First-principles data

| Compound | Space group | System | Method | Lowest optical phonon frequency at Γ (imaginary shown as negative) [1/cm] |
|---|---|---|---|---|
| half-Heusler CoTiSb | - | external pressure of 2 GPa | DFT-PBEsol | 243.7 |
| Ni3PtGe4 | Pm, monoclinic | - | DFT-PBE | 84.97 |
| GaInN2 | P3m1, trigonal | +1.5% biaxial (10-10) strain at constant perpendicular cell length | DFT-PBE | 105.8 |
| CrS2 | - | free-standing 2D crystal | PET-OMat-S (machine-learned potential) | 264.9 |
| Al2S3 | Cc, monoclinic | keeping the Ga2S3 lattice | DFT-PBE | 78.82 |
| PtZrSi | Pnma, orthorhombic | - | r2SCAN+D3(BJ) | 77.95 |
| TaHfN2 | P-6m2, hexagonal | - | DFT-PBEsol | 116.8 |
| cuprite-type Ag2O | - | biaxially strained by +0.8% in the (110) plane | DFT-PBEsol | 42.32 |